## low-density a-InGaZnO$_{4}$ (ρ = 4.75 g/cm³), O atom (bonded to 2 In and 2 Zn; 3.16 Å from the defect) at interstitial H (charge -1; as H on metal; nearest metals In at 1.9 Å, Zn at 1.9 Å, In at 2.3 Å, Ga at 3.1 Å and In at 3.3 Å)
r2SCAN meta-GGA results
remark: not checked against measurements; a learned potential made the glass; usually not the lowest form at this charge; includes a lasting rearrangement of the glass; without the cell's charged background, about 0.2 eV higher per unit of positive charge; with the core hole its sign may differ
initial-state O 1s binding-energy shift (relative to its element's mean in the defect-free film): 0.34 eV
initial-state O 1s binding-energy shift (relative to the same atom without the defect): 0.10 eV